Computed values

a free-standing (110) film of 3 cation layers cut from cubic (Fm-3m) HfO2, bare, held to its symmetry | r2SCAN on r2SCAN+rVV10 geometries (remark: not checked against measurements) | total energy of the corresponding bulk phase relative to the bulk m-phase (P21/c): 233.2 meV per cation